Computed values

Calculations on KPt<sub>2</sub>ScTe<sub>6</sub> in P-31m with r²SCAN+rVV10 yield a volume of 33.4 Å³/atom.